According to r²SCAN, Sr₂PtGa₃ [P6̄m2, hexagonal] has an avg. Im ε_inter for λ from 800 to 2500 nm of 14.

At the r²SCAN level, SrIn2Ge2 [P-3m1] shows an avg. Im ε_inter for λ from 800 to 2500 nm of 5.9.

At the r²SCAN level, SrHfTiIr₂ [I4̄m2, tetragonal] shows an avg. Im ε_inter for λ from 800 to 2500 nm of 24.

At the r²SCAN level, Sc₅Pt₂Ga₅ [C2/m, monoclinic] shows an avg. Im ε_inter for λ from 800 to 2500 nm of 33.

According to r²SCAN, TaNb₄W₃ [Pmna, orthorhombic] has an avg. Im ε_inter for λ from 800 to 2500 nm of 21.

At the r²SCAN level, MgTi2Rh3 [P4/mmm] shows an avg. Im ε_inter for λ from 800 to 2500 nm of 37.

At the r²SCAN level, Ca₂RhSnGe [C2/m, monoclinic] shows an avg. Im ε_inter for λ from 800 to 2500 nm of 19.

At the r²SCAN level, Sc₃NbAl₈ [R3m, rhombohedral] shows an avg. Im ε_inter for λ from 800 to 2500 nm of 40.

At the r²SCAN level, Sc₃SbSe₂ [C2/c, monoclinic] shows an avg. Im ε_inter for λ from 800 to 2500 nm of 6.0.

According to r²SCAN, SrAl₃Ge₃ [R3̄, rhombohedral] has an avg. Im ε_inter for λ from 800 to 2500 nm of 11.

According to r²SCAN, Y₂Ni₃CuP₄ [P4̄m2, tetragonal] has an avg. Im ε_inter for λ from 800 to 2500 nm of 31.

At the r²SCAN level, BaMgAl₂Sn [Imm2, orthorhombic] shows an avg. Im ε_inter for λ from 800 to 2500 nm of 25.

At the r²SCAN level, Zr6InBi [Amm2] shows an avg. Im ε_inter for λ from 800 to 2500 nm of 41.

According to r²SCAN, CaPdSn2 [Cmcm] has an avg. Im ε_inter for λ from 800 to 2500 nm of 22.

According to r²SCAN, BaPtSn₃ [I4mm, tetragonal] has an avg. Im ε_inter for λ from 800 to 2500 nm of 28.

According to r²SCAN, BaLaCu2As2 [P-3m1] has an avg. Im ε_inter for λ from 800 to 2500 nm of 4.0.

According to r²SCAN, HfNiAuAl [P3̄m1, trigonal] has an avg. Im ε_inter for λ from 800 to 2500 nm of 24.

At the r²SCAN level, Ti₄Ir₅Al [P4/mmm, tetragonal] shows an avg. Im ε_inter for λ from 800 to 2500 nm of 28.

According to r²SCAN, HfIrAl₅ [P4/mmm, tetragonal] has an avg. Im ε_inter for λ from 800 to 2500 nm of 23.

At the r²SCAN level, Hf₃Nb₂Ge₃ [P6₃/mcm, hexagonal] shows an avg. Im ε_inter for λ from 800 to 2500 nm of 29.

According to r²SCAN, HfZrSbP [P-3m1] has an avg. Im ε_inter for λ from 800 to 2500 nm of 35.

According to r²SCAN, La3IrAl3Si2 [P-62m] has an avg. Im ε_inter for λ from 800 to 2500 nm of 16.

According to r²SCAN, Ba₂RhIrZn₆ [R3̄m, rhombohedral] has an avg. Im ε_inter for λ from 800 to 2500 nm of 21.

At the r²SCAN level, HfPtAl [P6̄2m, hexagonal] shows an avg. Im ε_inter for λ from 800 to 2500 nm of 31.

At the r²SCAN level, TbNiAl₄ [Cmcm, orthorhombic] shows an avg. Im ε_inter for λ from 800 to 2500 nm of 37.

According to r²SCAN, Co2RuIr2 [P-3m1] has an avg. Im ε_inter for λ from 800 to 2500 nm of 83.

At the r²SCAN level, Au₅In [R32, rhombohedral] shows an avg. Im ε_inter for λ from 800 to 2500 nm of 37.

At the r²SCAN level, BaSr₃Pd [Pm3̄m, cubic] shows an avg. Im ε_inter for λ from 800 to 2500 nm of 24.

At the r²SCAN level, CaRuSn₂ [Cmcm, orthorhombic] shows an avg. Im ε_inter for λ from 800 to 2500 nm of 24.

At the r²SCAN level, Ni5InAl4 [P4/mmm] shows an avg. Im ε_inter for λ from 800 to 2500 nm of 7.7.

At the r²SCAN level, BaNiZn₂Ga [P4/mmm, tetragonal] shows an avg. Im ε_inter for λ from 800 to 2500 nm of 13.

At the r²SCAN level, V₂Pd₂C [R3̄m, rhombohedral] shows an avg. Im ε_inter for λ from 800 to 2500 nm of 38.